We ran HSE06+D3 on thiophosphoryl trifluoride (PSF3) (Pmn21) (P = 8 GPa) and found that its a-axis lattice constant is 5.781 Å, its unit-cell parameter b is 5.486 Å, its unit-cell parameter c is 4.330 Å, its calculated density is 2.903 g cm⁻³, its nearest-neighbor distance averaged over all atoms is 1.592 Å and its shortest S nearest-neighbour distance is 1.845 Å.
We ran GLLB-SC on LiAlO2 (P63/mmc) and found that its orientationally averaged effective hole mass (harmonic average) is 1.360 mₑ.